First-principles data

| Formula | System | Method | Upward displacement of the AlF2 after 8.11 fs [Å] | Upward displacement of the AlF2 after 16.72 fs [Å] | Upward displacement of the AlF2 after 27.32 fs [Å] | Upward displacement of the AlF2 after 40.53 fs [Å] | Upward displacement of the AlF2 after 54.21 fs [Å] | Upward displacement of the AlF2 after 72.61 fs [Å] |
|---|---|---|---|---|---|---|---|---|
| fluorinated α-phase Al2O3(0001), 5.1 terminal and 5.1 bridging fluorine atoms per square nanometre | recoil ejection of AlF2 from the surface, one trajectory at a recoil energy of 14.82 eV, collective outward-normal kick to AlF2 including bridging ligands, 2 Al-O and 2 F-Al surface bonds, Al 1.61 Å below the highest atom, 1.37 nm² cell, 0 K | r²SCAN molecular dynamics | 0.53 | 1.02 | 1.54 | 2.06 | 2.52 | 3.03 |